DFT results

r2SCAN+U run on AgFeF4 (space group Pmna) finished: formation energy per atom = -2.14 eV per atom